isolated system of one neutral helium atom and one neutral boron atom, most stable electronic state found, E = 0 for the dissociated atoms | scalar-relativistic PBE0 (remark: not checked against measurements) | interaction energy (0.6 Å apart): 23.76 eV | interaction energy (0.7 Å apart): 13.67 eV | interaction energy (0.8 Å apart): 8.330 eV | interaction energy (0.9 Å apart): 5.493 eV | interaction energy (1 Å apart): 3.768 eV | interaction energy (1.1 Å apart): 2.737 eV
an isolated pair of neutral He and Sc atoms, lowest electronic state found, relative to the separate atoms | scalar-relativistic MP2 (remark: not checked against measurements) | interaction energy (0.6 Å apart): 79.45 eV | interaction energy (0.7 Å apart): 51.29 eV | interaction energy (0.8 Å apart): 34.64 eV | interaction energy (0.9 Å apart): 23.70 eV | interaction energy (1 Å apart): 16.14 eV | interaction energy (1.1 Å apart): 10.88 eV
an isolated pair of neutral Cu and W atoms, lowest electronic state found, relative to the separate atoms | scalar-relativistic LDA (remark: not checked against measurements; lacks spin-orbit coupling, which matters here) | interaction energy (1 Å apart): 144.0 eV | interaction energy (1.1 Å apart): 87.15 eV | interaction energy (1.2 Å apart): 52.66 eV | interaction energy (1.3 Å apart): 31.63 eV | interaction energy (1.4 Å apart): 18.69 eV | interaction energy (1.5 Å apart): 10.60 eV
an isolated pair of neutral Rb and Tc atoms, lowest electronic state found, relative to the separate atoms | scalar-relativistic PBE0 (remark: not checked against measurements) | interaction energy (0.8 Å apart): 485.8 eV | interaction energy (0.9 Å apart): 307.1 eV | interaction energy (1 Å apart): 194.9 eV | interaction energy (1.1 Å apart): 124.4 eV | interaction energy (1.2 Å apart): 80.29 eV | interaction energy (1.3 Å apart): 52.57 eV
an isolated pair of neutral Co and Cd atoms, lowest electronic state found, relative to the separate atoms | scalar-relativistic PBE0 (remark: not checked against measurements) | interaction energy (0.3 Å apart): 8216.0 eV | interaction energy (0.35 Å apart): 5529.3 eV | interaction energy (0.4 Å apart): 3845.3 eV | interaction energy (0.45 Å apart): 2769.2 eV | interaction energy (0.5 Å apart): 2023.2 eV | interaction energy (0.6 Å apart): 1063.2 eV
isolated system of one neutral aluminum atom and one neutral rhodium atom, most stable electronic state found, E = 0 for the dissociated atoms | scalar-relativistic Hartree-Fock (remark: not checked against measurements) | interaction energy (1.1 Å apart): 61.90 eV | interaction energy (1.2 Å apart): 38.85 eV | interaction energy (1.3 Å apart): 24.31 eV | interaction energy (1.4 Å apart): 15.18 eV | interaction energy (1.5 Å apart): 9.444 eV | interaction energy (1.6 Å apart): 5.848 eV
an isolated pair of neutral H and Ne atoms, lowest electronic state found, relative to the separate atoms | scalar-relativistic ωB97M-V (remark: not checked against measurements) | interaction energy (0.05 Å apart): 2137.4 eV | interaction energy (0.07 Å apart): 1381.3 eV | interaction energy (0.1 Å apart): 843.0 eV | interaction energy (0.125 Å apart): 604.0 eV | interaction energy (0.15 Å apart): 450.4 eV | interaction energy (0.2 Å apart): 268.1 eV
isolated system of one neutral beryllium atom and one neutral niobium atom, most stable electronic state found, E = 0 for the dissociated atoms | scalar-relativistic CCSD(T) (remark: not checked against measurements) | interaction energy (0.1 Å apart): 11191.4 eV | interaction energy (0.125 Å apart): 7714.3 eV | interaction energy (0.15 Å apart): 5573.5 eV | interaction energy (0.2 Å apart): 3246.0 eV | interaction energy (0.25 Å apart): 2108.0 eV | interaction energy (0.3 Å apart): 1446.9 eV
an isolated pair of neutral Ar and Y atoms, lowest electronic state found, relative to the separate atoms | scalar-relativistic MP2 (remark: not checked against measurements) | interaction energy (1.4 Å apart): 32.20 eV | interaction energy (1.5 Å apart): 22.75 eV | interaction energy (1.6 Å apart): 16.11 eV | interaction energy (1.8 Å apart): 8.080 eV | interaction energy (2 Å apart): 4.063 eV | interaction energy (2.2 Å apart): 2.067 eV
isolated system of one neutral scandium atom and one neutral yttrium atom, most stable electronic state found, E = 0 for the dissociated atoms | scalar-relativistic CCSD(T) (remark: not checked against measurements; less sure, as one determinant describes the pair poorly) | interaction energy (2.4 Å apart): -0.022 eV
an isolated pair of neutral B and Ar atoms, lowest electronic state found, relative to the separate atoms | scalar-relativistic CCSD(T) (remark: not checked against measurements) | interaction energy (1.3 Å apart): 8.107 eV | interaction energy (1.4 Å apart): 5.594 eV | interaction energy (1.5 Å apart): 3.999 eV | interaction energy (1.6 Å apart): 2.954 eV | interaction energy (1.8 Å apart): 1.719 eV | interaction energy (2 Å apart): 1.021 eV
an isolated pair of neutral Ca and Y atoms, lowest electronic state found, relative to the separate atoms | scalar-relativistic PBE0 (remark: not checked against measurements) | interaction energy (0.25 Å apart): 8383.7 eV | interaction energy (0.3 Å apart): 5517.0 eV | interaction energy (0.35 Å apart): 3849.1 eV | interaction energy (0.4 Å apart): 2673.7 eV | interaction energy (0.45 Å apart): 1897.2 eV | interaction energy (0.5 Å apart): 1391.7 eV